Fe3Ir in Fm-3m; PBEsol+DMFT; computed band-gap energy 0.0 eV
Sn3AsTe2 in C2/m, (0 0 1) face, 6.6 Å film; DFT (LDA); computed band-gap energy 0.0 eV
GdPtSi in I41md, (1 1 0) face, 5.8 Å film; HISS; computed band-gap energy 0.0 eV
BaCaZn in P4/mmm, (1 1 0) face, 10.9 Å film; DFT-r2SCAN; computed band-gap energy 0.0 eV
LaRh2 in P63/mmc, (10-10) face, 9.3 Å film; rev-vdW-DF2; computed band-gap energy 0.0 eV; vs observed: bulk LaRh2 (Fd-3m): band gap = 0 eV (a metal, no gap)
MgZn2N2 in P-3m1, (10-11) surface, 12.8 Å film; DFT-HSE06; computed band-gap energy 1.3 eV
α-VIr in Cmmm, (100) surface, 11.5 Å film; HSE12s; computed band-gap energy 0.0 eV
Zr2TiS6 in C2/m, nanosheet, 2 layers; r²SCAN+D3(BJ); computed band-gap energy 0.9 eV
Ba4MgIn in P4/mmm, (110) surface, 12.0 Å film; DFT-HSE06; computed band-gap energy 0.0 eV
ordered Ge0.75Si0.25 in Pmc21, (0 1 0) face, 20.6 Å film, hydrogen-capped; DFT-HSE06; computed band-gap energy 1.1 eV
Rh2ZnIn5 in P42/m, (0 0 1) face, 3.6 Å film; DFT-HSE06; computed band-gap energy 0.0 eV
ordered In0.6Ga0.4As0.2Sb0.8 in Imm2, (1 0 0) face, 8.9 Å film; DFT-HSE06; computed band-gap energy 1.1 eV
Ga6Se5S in Cm, nanosheet, 1 layer; DFT (LDA); computed band-gap energy 1.9 eV
V3B4 in Immm, (0 1 0) face, 7.5 Å film; DFT-PBEsol; computed band-gap energy 0.0 eV
CaSn2, (10-10)-oriented slab, about 12 Å thick, with Pb for the outermost Sn; TASK; computed band-gap energy 0.0 eV
CuPdBiSe3 in P212121, (010) surface, 7.9 Å film; HISS; computed band-gap energy 0.9 eV
RhCoRu2Ni2 in Cm; DFT-HSE06; computed band-gap energy 0.0 eV
rock-salt LaN in Fm-3m; evGW@r²SCAN; computed band-gap energy 0.4 eV
SnGe2Te3 in P3m1, nanosheet, 2 layers; rVV10; computed band-gap energy 0.0 eV
Mg2ZnS2Se in Cmc21; DFT-PBEsol; computed band-gap energy 2.6 eV
OsBiSe in P21/c, (010) surface, 12.8 Å film; HISS; computed band-gap energy 0.5 eV
ordered Na0.75Li0.25BC in P-6m2; evGW@r²SCAN; computed band-gap energy 0.7 eV
Ti2Ta2Zn in Fmmm, (1 0 0) face, 6.9 Å film; DFT-HSE06; computed band-gap energy 0.0 eV
Ti2NiZn5 in I4/mmm; DFT-PBEsol; computed band-gap energy 0.0 eV